DFT results

TiSnO4 in P2/c (window: 120 400) was studied in r2SCAN, where its wavenumber of the most intense Raman band in the 120–400 cm⁻¹ region equals 321 cm-1, its differential Raman cross-section per unit volume of the most intense peak between 120 and 400 cm⁻¹ equals 226.0 10⁻⁹ per cm and steradian, its total Raman scattering efficiency in the 120–400 cm⁻¹ range (excluding LO modes) equals 588.1 10⁻⁹ per cm and steradian, its contribution of the strongest Raman mode between 120 and 400 cm⁻¹ to the total peak area above 50 cm⁻¹ (without longitudinal optical modes) equals 19 % and its highest Γ-point phonon frequency without LO–TO splitting equals 772 cm-1.
RbAg2HS2 in I4mm, No. 107 was studied in r2SCAN, where its density equals 4.75 g cm⁻³.
CsLiBr2 in P4/nmm was studied in DD-RSH-CAM with spin-orbit coupling, where its calculated bandgap equals 7.4 eV.
Within r2SCAN, from the optical spectrum, MgGe in P4/mmm, No. 123 is found to have a plasma frequency of the conduction electrons of 10.13 eV.
KLi6BiO6 in R-3m, No. 166 was studied in HSE06, where its calculated minimum direct band gap equals 3.56 eV, its density equals 4.34 g cm⁻³ and its signed distance to the hull of all other phases (positive above) equals -61 meV atom⁻¹.
Within r2SCAN+rVV10, rock-salt YN in Fm-3m, No. 225 is found to have a magnetic moment of 0.0 μB/atom.
LiHgB3O6 in C2/m, No. 12 was studied in HSE06, where its calculated minimum direct band gap equals 4.95 eV, its bandgap calculated with spin–orbit coupling (SOC) equals 4.77 eV, its density equals 3.50 g cm⁻³ and its signed distance to the hull of all other phases (positive above) equals 48 meV atom⁻¹.
ThPI in Pmmn, No. 59 was studied in r2SCAN+D4, where its calculated bandgap equals 1.4 eV.
Within r2SCAN, Ba2GeC3H2 in R-3m, No. 166 is found to have a room-temperature resistivity of 33 micro-ohm cm.
LiNiN in P4/mmm was studied in r2SCAN+rVV10, from the optical spectrum, where its plasma frequency of the conduction electrons equals 3.11 eV.
Within r2SCAN+rVV10, KTlSb2Te4 in R-3m, No. 166 is found to have a density of 6.05 g cm⁻³, a signed distance to the hull of all other phases (positive above) of 1 meV atom⁻¹ and a cohesive energy (E_coh) of 2.79 eV atom⁻¹.
PbB2O3F2 in P31m, No. 157 was studied in HSE06, where its calculated minimum direct band gap equals 7.03 eV.
Within r2SCAN, BaH2SI2 in Pnma, No. 62 (window: 120 400) is found to have a wavenumber of the most intense Raman band in the 120–400 cm⁻¹ region of 218 cm-1, a differential Raman cross-section per unit volume of the most intense peak between 120 and 400 cm⁻¹ of 306.6 10⁻⁹ per cm and steradian, a total Raman scattering efficiency in the 120–400 cm⁻¹ range (excluding LO modes) of 493.3 10⁻⁹ per cm and steradian, an integrated intensity of the strongest Raman peak between 120 and 400 cm⁻¹ relative to the whole spectrum of 18 % and a highest Γ-point phonon frequency without LO–TO splitting of 2656 cm-1.
Within r2SCAN+rVV10, KSr3H3I4 in Pmm2, No. 25 is found to have a density of 4.26 g cm⁻³, a signed distance to the hull of all other phases (positive above) of 66 meV atom⁻¹ and a cohesive energy (E_coh) of 3.16 eV atom⁻¹.
ScVO4 in Cmcm, No. 63 (temperature: 300) was studied in Boltzmann equation in PET-OMat, on a structure that the potential relaxed and DFT didn't, where its directionally averaged lattice contribution to the thermal conductivity at 300 K (MLFF + BTE) equals 8.12 W/(m·K), its largest principal value of the lattice thermal conductivity tensor at 300 K (machine learning interatomic potential, phonon BTE) equals 9.92 W/(m·K), its lattice thermal conductivity along the least conductive direction at 300 K (BTE, machine-learned potential) equals 6.66 W/(m·K), its MLIP-based Boltzmann-transport lattice thermal conductivity anisotropy (highest/lowest direction) at 300 K equals 1.49, its mean lattice contribution to the thermal conductivity at 300 K with all elements monoisotopic (Boltzmann equation, machine-learnt potential) equals 8.13 W/(m·K) and its mean relative phonon linewidth at 300 K (BTE, machine-learning potential) equals 1.8 %.
Within r2SCAN, PbZnO2 in P4mm, No. 99 is found to have a cell volume per atom of 17 A^3/atom.